Calculated properties

HSE06 run on MnB in No. 141, Ni_{Mn}, 1 in 16 finished: electronic DOS in a window of about ±0.4 eV centered on the Fermi energy = 0.238 states/eV per atom, near-E_F spin polarization = -8.14 %, cell spin magnetic moment = 37.63 Bohr magnetons, max. atomic spin moment m_s = 2.848 Bohr magnetons
r2SCAN run on A15 V3Pd, Pt_{V}, 1 in 24 finished: length of lattice vector a = 4.785 Å, mean dopant-site bond length (CN = 14) = 2.796 Å, volume change per atom = 0.246 %
r2SCAN run on Ti4Fe2As3, (010) film, about 11 Å thick ({10-10} on the underlying hexagonal axes), with Zr for the outermost Ti finished: work function Φ = 3.56 eV
rMS-RPBEl run on AgHg2AlSe4(100) in No. 121, 6.0 Å film (remark: doubtful: it includes the strain energy of another functional's geometry) finished: surface energy per unit area = 0.10 J m-2